gaseous MoCl5(SH)⁻ (doublet, anion of: pentachloro(sulfanyl)molybdenum) was studied in ωB97X-D3(BJ), where its largest Cl-Mo-S angle equals 177 degrees. Within ωB97X-D3(BJ), gaseous MoCl5(SH) (name: pentachloro(sulfanyl)molybdenum) is found to have a largest Cl-Mo-S angle of 157 degrees. gaseous MoCl5(SMe2)⁺ (singlet, cation of: pentachloro(dimethyl sulfide)molybdenum) was studied in ωB97X-D3(BJ) (remark: a ground state's spin is unsure), where its largest Cl-Mo-S angle equals 177 degrees.